DFT results

With r2SCAN, we obtain for MgNiSn3 intermetallic [Cmmm] a spectral position of the reflectivity minimum of 460 nm and a dip reflectivity R_dip of 57 %. Calculations on Ba2LaAlS5 [Cmc21] with r2SCAN+rVV10 yield a hole effective mass along the b axis of 0.51 mₑ, an a-axis hole mass mh,a of 4.0 mₑ and a hole effective mass along c of 8.9 mₑ. Calculations on CrTlO4Br [C2/m] with r2SCAN yield an average QTAIM atomic volume of Tl of 17.0 Å3, an average QTAIM atomic volume of Cr of 7.4 Å3, an average QTAIM atomic volume of Br of 34.2 Å3 and an average QTAIM atomic volume of O of 17.5 Å3. With r2SCAN+rVV10, we obtain for K2Mg2InCl7 (potassium magnesium indium chloride) [I4/mmm] a nearest-neighbour Mg–Cl distance of 2.45 Å, a nearest-neighbour K–Cl distance of 3.06 Å and a nearest-neighbour In–Cl distance of 3.47 Å. With r2SCAN, we obtain for Ni5InSb (nickel indium antimonide) [P4/mmm] an absolute value of eQV_zz/h at the antimony nucleus of 41.7 MHz and a highest nuclear quadrupole resonance frequency of antimony of 12.5 MHz. Calculations on Cr4Ba2GeSe10 [P-1] with r2SCAN+rVV10 yield a hole mass 16° off [1−10] of 0.46 mₑ, a mh* (20° from a) of 1.2 mₑ and a hole effective mass perpendicular to the ab plane of 24 mₑ. Calculations on Li2PoO3 [Cmme] with r2SCAN+rVV10 yield a theoretical minimum direct energy gap of 3.36 eV and a theoretical Eg^SOC of 2.93 eV. Calculations on NaPaI4 (sodium protactinium iodide) [C2/m] with r2SCAN+rVV10 yield an avg. Bader charge (Na) of 0.86 e, an avg. Bader charge (Pa) of 1.83 e and an avg. Bader charge (I) of -0.67 e.